DFT results

Formula, Space group, Method, Strongest infrared line [cm-1], Strongest infrared line's intensity [km/mol], Total infrared intensity [km/mol], Highest polar longitudinal frequency [cm-1]
rhombohedral CaIn2P2 (calcium indium phosphide), #166, r2SCAN+rVV10 and r2SCAN, 264, 1983, 3048, 334